Computed values

hexagonal Co2 Ga3 Ti3 in P-62m was studied in r2SCAN, where its density equals 6.84 g/cc, its energy relative to competing phases equals 42 meV/atom, its E<sub>coh</sub> equals 4.47 eV per atom and its total DOS at the Fermi energy equals 0.45 per eV per atom. Within r2SCAN, monoclinic Ba2 Ir3 O8 in C2/m is found to have a density of 8.24 g/cc and an E<sub>coh</sub> of 5.27 eV per atom. Within r2SCAN, cubic La2 O1 in Fd-3m is found to have a computed band-gap energy of 0.00 eV. the fcc Ir (211) surface in Fm-3m was studied in r2SCAN, where its work function Φ equals 5.29 eV. When Ir (fcc (A1), Fm-3m) is measured, the work function is 5.4 eV.